stishovite (SiO2), (001) surface, 8.1 Å film / PBEsol / average nearest-neighbour interatomic distance: 1.697 Å / slab thickness d between the centres of the outermost atoms: 6.973 Å / minimum interatomic distance: 1.664 Å
Li5Sn2 [R-3m], (0001) surface, 13.2 Å film / PBE / average nearest-neighbour interatomic distance: 2.807 Å / slab thickness d between the centres of the outermost atoms: 12.47 Å / minimum interatomic distance: 2.762 Å
PtIrSi2 [Pmn21], (100) surface, 3.5 Å film / PBEsol / average nearest-neighbour interatomic distance: 2.364 Å / slab thickness d between the centres of the outermost atoms: 2.439 Å / minimum interatomic distance: 2.364 Å
BiSb [R3m], (11-20) surface, 11.0 Å film / LDA / average nearest-neighbour interatomic distance: 2.900 Å / slab thickness d between the centres of the outermost atoms: 8.569 Å / minimum interatomic distance: 2.811 Å
rock-salt TiN [Fm-3m], (001) surface, 8.5 Å film / PBE / average nearest-neighbour interatomic distance: 2.040 Å / slab thickness d between the centres of the outermost atoms: 6.452 Å / minimum interatomic distance: 1.962 Å
Pd [Fm-3m], (111) surface, 13.7 Å film / PBE / average nearest-neighbour interatomic distance: 2.783 Å / slab thickness d between the centres of the outermost atoms: 11.39 Å / minimum interatomic distance: 2.782 Å
Ta2NbC3 [P-3m1], (10-10) surface, 5.4 Å film / LDA / average nearest-neighbour interatomic distance: 2.022 Å / slab thickness d between the centres of the outermost atoms: 4.240 Å / minimum interatomic distance: 1.992 Å
In [Im-3m], (111) surface, 6.6 Å film / PBE / average nearest-neighbour interatomic distance: 3.207 Å / slab thickness d between the centres of the outermost atoms: 4.936 Å / minimum interatomic distance: 3.198 Å
Fe, (0001) film, about 10 Å thick, with Ni for the outermost Fe / PBEsol (remark: doubtful) / average nearest-neighbour interatomic distance: 2.423 Å / vertical height h between the lowest and highest atoms: 7.910 Å / separation between a replacement atom and the closest atom in the rest of the thin film: 2.430 Å
TaW [Cmmm], (010) surface, 6.9 Å film / PBE / average nearest-neighbour interatomic distance: 2.758 Å / slab thickness d between the centres of the outermost atoms: 4.670 Å / minimum interatomic distance: 2.724 Å
ZrLiSiAs [P4/nmm], (100) surface, 3.6 Å film / PBEsol / average nearest-neighbour interatomic distance: 2.493 Å / slab thickness d between the centres of the outermost atoms: 2.829 Å / minimum interatomic distance: 2.443 Å
Co6Pd [C2/m], (100) surface, 7.8 Å film / PBEsol / average nearest-neighbour interatomic distance: 2.355 Å / slab thickness d between the centres of the outermost atoms: 7.186 Å / minimum interatomic distance: 2.261 Å
LiFeP [P4/nmm], (100) surface, 5.5 Å film / PBE (remark: doubtful) / average nearest-neighbour interatomic distance: 2.307 Å / slab thickness d between the centres of the outermost atoms: 3.748 Å / minimum interatomic distance: 2.143 Å
MnNiTe2 [R3m], 2D form, 2 layers / rev-vdW-DF2 / average nearest-neighbour interatomic distance: 2.561 Å / vertical height h between the lowest and highest atoms: 10.67 Å / average spacing between adjacent layers: 6.869 Å
BiSbTe3 [P21/m], 2D form, 1 layer / PBE+D3(BJ) / average nearest-neighbour interatomic distance: 3.024 Å / vertical height h between the lowest and highest atoms: 7.510 Å / lattice parameter along the a axis: 4.285 Å / b lattice parameter: 7.439 Å
In3Ga2As5 [Cm], (11-20) surface, 6.3 Å film / r2SCAN / average nearest-neighbour interatomic distance: 2.518 Å / slab thickness d between the centres of the outermost atoms: 4.862 Å / minimum interatomic distance: 2.421 Å